Simulation summary

the reaction CH3C* → CH3* + C* on Si-terminated HfSi(210) (axes b < c < a)
functional: harmonic transition-state theory on rev-vdW-DF2
remark: this method missed its lab check on barriers
log₁₀ of the forward rate constant k_f (s⁻¹) at 200 °C: -7.2
log₁₀ of the forward rate constant k_f (s⁻¹) at 300 °C: -3.6
log₁₀ of the forward rate constant k_f (s⁻¹) at 400 °C: -1.0

a Si dangling bond (backed by two C and one N) near the interface of nitrided SiO2 on 4H-SiC(11-20), 0.6 Å into the 4H-SiC from interface 2, total charge 0, reaction: Si• + HF → Si-F + H
functional: RPBE + transition-state theory with a kT/h prefactor
remark: one path at one site in one model; not checked against measurements
log10(k_forward [s⁻¹]), ZPE included, at 125 °C: 7.1
log10(k_forward [s⁻¹]), ZPE included, at 400 °C: 9.7
log10 of the backward rate constant in s⁻¹, including ZPE correction, at 125 °C: -6.0
log10 of the backward rate constant in s⁻¹, including ZPE correction, at 400 °C: 2.0

InGaZnO₄ in P2/m, #10, gallium vacancy (V_Ga), cation-ordered structure, lowest-energy configuration for each charge state
functional: r2SCAN
remark: not checked against measurements
Ω_rel for q = -3 with E_F at the valence-band maximum: 3.2 Å³
relaxation volume in charge state -3 with the Fermi level at the conduction band minimum: -6.3 Å³
strain derivative of the defect formation energy, dE_f/dε, for biaxial tension in the (001) plane, q = -3, E_F at the VBM: -248 meV/%
strain coefficient of the formation energy for uniaxial stress along [100], tension positive, charge state q = -3, E_F = VBM: -36 meV/%

polar orthorhombic (Pca21) Hf₀.₅Zr₀.₅O₂ with Lu on 6.25% of the cation sites and compensating vacancies on 1.56% of the O sites, σ = 0, Hf₁₅Zr₁₅Lu₂O₆₃ SQS (one configuration), homogeneous P reversal through P4_2/nmc
functional: r²SCAN+rVV10
remark: not checked against measurements
ferroelectric switching barrier: 45.6 meV per formula unit
energy offset of the reversed-polarization state from the starting state, without dopant migration: 10.8 meV per formula unit
spontaneous polarisation along c, taken as half the switched charge: 49.3 μC/cm²

wurtzite Al₀.₆₇Sc₀.₃₃N doped with 8.33% Y on the cation sites, (0001) film biaxially strained by -1%, one Al₂₈Sc₁₆Y₄N₄₈ SQS, P reversal in 48 f.u., lowest path found, path unconstrained
functional: PBEsol
remark: not checked against measurements
ferroelectric switching barrier: 66.9 meV per formula unit

gaseous TiCpF3⁺, doublet, cation of: (cyclopentadienyl)trifluorotitanium
functional: ωB97X-D3(BJ)
zero point energy (ZPE): 2.441 eV

bare ruthenium(0001), reaction MoCl5 → MoCl4* + Cl* at a full inhibitor layer of trimethoxy(propyl)silane (bound by Si(nPr)(OMe)3 → SiC6H15O3* + ½ H2; 1.9 per nm²), less one molecule per cell,, slab cell with a surface area of 1.57 nm²
functional: optB88-vdW//r²SCAN+rVV10
remark: not checked against measurements
transition-state energy referenced to the reactants at infinite separation: -5.28 eV
activation barrier from the adsorbed state: 0.13 eV
change in transition-state energy due to the inhibitor (inhibited − uninhibited, most favorable site on each): -0.32 eV

gaseous CoCp(C2H4), name: (cyclopentadienyl)(ethylene)cobalt
functional: ωB97M-V//ωB97X-D3(BJ)
spin multiplicity of the lowest electronic state: 3

AlH(CH₃)₂Cl* + Rh(CO)₂* → Rh(CH₃)(CO)₂* + AlH(CH₃)Cl* step on the (110) surface of RhAl with mixed Al/Rh termination
functional: rev-vdW-DF2
remark: this method puts whole depositions too far uphill; a bond is so stretched that an adsorbate may be little more than its pieces
energy of reaction with all species adsorbed separately: 0.20 eV

gaseous SnF3I, name: trifluoroiodotin
functional: ωB97X-D3(BJ)
zero point energy (ZPE): 0.185 eV
harmonic frequency of the softest vibrational mode: 102 cm-1
maximum harmonic vibrational wavenumber: 669 cm-1

bare W(110), ordered monolayer of the carboxylic acid C12H24O3 (R-COOH → RCOO* + ½ H2, R = 11-hydroxyundecyl)
functional: BEEF-vdW on rev-vdW-DF2 geometries
remark: not checked against measurements; a small difference, which magnifies errors
grafting energy per additional molecule between grafting densities of 4.04 and 4.72 nm⁻² (negative = favourable): -4.4 eV

a Si dangling bond (backed by two Si and one Ge) near the interface of SiO2 on Si0.75Ge0.25(110) strained to Si, 0.8 Å into the Si0.75Ge0.25 from interface 2, total charge 0, reaction: Si• + H2 → Si-H + H
functional: r2SCAN
remark: one path at one site in one model; the released atom ends up bonded, not free; the same calculation in HSE06 missed its lab check
forward energy barrier: 0.96 eV
energy of the transition state relative to the final state: 0.31 eV
ΔE_rxn: 0.64 eV

ZnEt2 adsorbed on bare β-Ga2O3(010), adsorbed as the whole molecule, 0.73 per square nanometre
functional: r²SCAN+rVV10
remark: the surface is metastable, as it has a lower form; at best metastable, as a reacted form is lower in r2SCAN+rVV10
surface deformation energy: 1.30 eV
adsorbate distortion energy: 1.99 eV
ΔE_int of the deformed adsorbate and slab: -5.75 eV
E_ads,nl (nonlocal dispersion part of the adsorption energy): -0.50 eV

the reaction SiI3N(C(CH3)(NCH(CH3)2))(CH(CH3)2)* → SiI2N(C(CH3)(NCH(CH3)2))(CH(CH3)2)* + I* on Co/Si-terminated CoSi(100)
functional: harmonic transition-state theory on rev-vdW-DF2
remark: this method missed its lab check on barriers; only an estimate, as no saddle converged
log10 of the reverse rate coefficient in s⁻¹ per surface site at 300 °C, for unit coverages of the reacting species: 3.8
log10 of the reactive sticking coefficient at 300 °C: 0.0

2H-WS2 (P63/mmc) with V on 4.17% of the W sites (7.7×10²⁰ cm⁻³), bulk layered crystal, periodic array of neutral dopants, at the undoped r2SCAN+rVV10 lattice, site symmetry -6m2
functional: r²SCAN+rVV10
remark: not checked against measurements
mean nearest-neighbour distance of vanadium: 2.357 Å
V off-centering distance: 0.00 Å
mean NN distance d_NN of the replaced atom (undoped host): 2.409 Å

gaseous RuOCl4, name: tetrachlorooxoruthenium
functional: CCSD(T)//ωB97X-D3(BJ)
remark: not checked against measurements
ionisation energy (vertical): 10.66 eV
AIE (cation rearranges): 10.41 eV
VEA: 3.69 eV
adiabatic electron affinity (EA_a): 4.44 eV
negative-ion vertical detachment energy: 4.71 eV

amorphous In-Ga-Zn oxide (In:Ga:Zn = 2:2:1), Ga atom (bonded to 4 O at 1.84 to 1.89 Å), defect-free, quenched sample 8
functional: HSE06 on r²SCAN geometries
remark: such values missed their lab check; a learned potential made the glass; the sign means little, as η is near 1
C_Q (e²qQ/h) of ⁷¹Ga: 16.3 MHz

reaction CoCp(CO)2(g) + 2 SiH4(g) → CoSi2(s) + 5/2 C2H2(g) + 2 CO(g) + 4 H2(g)
functional: optB88-vdW//rev-vdW-DF2
remark: this method missed its lab check, putting depositions too far uphill
electronic energy change of the reaction, ΔE: 5.30 eV
reaction Gibbs energy at 200 °C with all gaseous species at partial pressures of 1 bar: 1.32 eV
reaction Gibbs energy at 300 °C with all gaseous species at partial pressures of 1 bar: 0.58 eV
reaction Gibbs energy at 400 °C with all gaseous species at partial pressures of 1 bar: -0.17 eV

gaseous Zr(MeCp)(OMe), name: methoxo(methylcyclopentadienyl)zirconium
functional: ωB97M-V without VV10//ωB97X-D3(BJ)
remark: not checked against measurements
mean static electronic polarizability ⟨α⟩: 21.9 Å³

aqueous cleavage of the Ge-O bond of GeH(GeH3)2-OH (a cluster model of germanium) by H2O2 (keeping its O-O bond), 3 additional explicit H₂O, etchant at 1 mol L⁻¹, associative reaction path
functional: r²SCAN-D4/SMD//B3LYP-D4
remark: this method missed its lab check
Δ‡G at 25 °C (greatest increase from the reactants or any preceding local minimum): 79.3 kJ mol⁻¹
log10 of the per-bond transition state theory rate in s⁻¹ at 25 °C in 1 M etchant: -1.1

β-Si3N4(0001) with 6.0 NH2 and 6.0 NH per nm², reaction N-MoF5* + N2H4 → N-MoF4(NHNH2)* + HF (co-reactant's ligand exchange; following N-H* + MoF6 → N-MoF5* + HF; the grafted Mo is bonded to one N of the surface; one surface proton has also moved), 1.50 nm² cell
functional: ωB97M-V//r²SCAN+rVV10
remark: not checked against measurements
ΔE_ads before reaction (negative if bound): -0.80 eV
overall reaction energy at the best site found, separated reactants to separated products: 0.09 eV

a-In-Ga-O (cation ratio In:Ga = 1:1), Ga atom (bonded to 4 O; 3.48 Å from the defect) at interstitial H (charge -1; as H on metal; nearest metals Ga at 1.7 Å, In at 2.0 Å, Ga at 3.3 Å, In at 3.3 Å and In at 3.4 Å)
functional: HSE06 on r²SCAN geometries
remark: such values missed their lab check; a learned potential made the glass; usually not the lowest form at this charge
C_Q (e²qQ/h) of ⁷¹Ga: 21.4 MHz

the fcc Rh(001) / 6.9 O atoms per nm² / fcc Rh(001) junction, listed from the bottom up, close-packed rows parallel
functional: r2SCAN
remark: an idealized interface; a lower structure may exist
Bader charge per area on the O (positive = electron loss): -5.2 e/nm²

gas-phase dissociative electron attachment e⁻ + HCOOMe → CH3OCO + H⁻, parent molecule: methyl formate
functional: PBE0-D3(BJ)//ωB97X-D3(BJ)
remark: not checked against measurements
E_th (thermochemical, 0 K): 3.50 eV

α-cristobalite SiO2(101) with 4.9 F per nm², ligand transfer F* + SiCl2(CH3)2 → Cl* + SiFCl(CH3)2, which hands Cl to a top Si atom (originally bonded to 3 O and 1 F), 1.63 nm² cell
functional: HSE06-D3(BJ)//r²SCAN+rVV10
remark: r2SCAN+rVV10 missed its lab check on barriers
activation energy from the adsorbed state: 1.94 eV
energy of the TS referenced to the separated reactants: 1.49 eV
reverse barrier from the adsorbed products: 1.79 eV
effective barrier including desorption, defined as the largest rise from any state to a later state: 1.94 eV

surface reaction WBr₅(ads) + SiCl₃(ads) → WBr₄(ads) + SiBrCl₃(ads) on Si-terminated tetragonal WSi₂(112)
functional: harmonic transition-state theory on rev-vdW-DF2
remark: this method missed its lab check on barriers; further bonds break past the saddle
log10 of the site-normalized forward rate constant in s⁻¹ at unit coverages, 200 °C: -0.9
log10 of the site-normalized forward rate constant in s⁻¹ at unit coverages, 300 °C: 1.3
log10 of the site-normalized forward rate constant in s⁻¹ at unit coverages, 400 °C: 2.9

hydrolysis of the Si–N bond in the silicon nitride cluster model Si(NHSiH₃)₃-NH₂ by water in aqueous solution, pure water, 3 explicit water molecules added, via the associative pathway
functional: r²SCAN-D4/SMD//B3LYP-D4
remark: this method missed its lab check; in ωB97M-V/SMD it lies below a neighboring minimum, so is no barrier from that side
ΔG_TS2 relative to the free reactants (Si-N breaking, T = 25 °C): -1.2 kJ mol⁻¹

amorphous InGaZnO_x (In/Ga/Zn molar ratio 1/1/2), O atom (bonded to 1 Ga and 2 Zn; to 1 In, 1 Ga and 2 Zn without the defect; 2.45 Å from the defect) at an O vacancy (charge +2; the missing O was bonded to 1 In, 1 Ga and 2 Zn; nearest metals Zn at 2.4 Å, Zn at 2.4 Å, Ga at 2.6 Å, Zn at 3.3 Å and Ga at 3.4 Å)
functional: LAK on r²SCAN geometries
remark: such values missed their lab check; a learned potential made the glass; includes a lasting rearrangement of the glass
¹⁷O quadrupolar coupling constant C_Q: 4.19 MHz

gas-phase dissociation MeOCH2CH2OMe → CH3OCH2CH2OCH2 + H, parent molecule: 1,2-dimethoxyethane
functional: ωB97M-V//ωB97X-D3(BJ)
remark: not checked against measurements
bond dissociation energy D_0: 4.06 eV

HfF4(100) with one added HfF4 unit, ligand transfer F* + Hhfac → hfac* + HF, which hands hfac to the added Hf atom (originally bonded to 6 F), 1.52 nm² cell
functional: ωB97M-V//r²SCAN+rVV10
remark: not checked against measurements; the product has a lower form
ΔE_rxn (separated reactants → separated products): -0.34 eV
ΔE_des of the gaseous product: 0.50 eV

amorphous InGaZnO_x (In/Ga/Zn molar ratio 2/1/3), O atom (neighbours Zn at 1.97 Å (which has 4 O), In at 2.05 Å (4 O), In at 2.06 Å (5 O); 2.92 Å from the defect) at an O vacancy holding one H (charge 0; as H on metal; the missing O was bonded to 2 In and 1 Zn; nearest metals Zn at 1.8 Å, In at 2.1 Å, In at 2.3 Å, In at 3.4 Å and Zn at 3.4 Å)
functional: r2SCAN
remark: a learned potential made the glass; it may ionize in a larger cell; this form is never the stable one in HSE06
N_s↑ − N_s↓ in the atom's PAW sphere: 0.004 electrons
atomic p spin population (PAW sphere): 0.064 electrons

Si(100)-(2×1)-H phase with all dimers doubly occupied as H–Si–Si–H, band of the C-C stretch of CH bonded to two C and Ru (the higher in wavenumber of 2 such; 2 modes per cell) at the reacting site after the step Si-H* + RuCp2 → Si-Ru(C5H5)* + CpH, A_cell = 1.2 nm²
functional: PBEsol
remark: not checked against measurements; the product may have lower forms
integrated IR absorption intensity per cell, polarised along the surface normal: 0.8 km/mol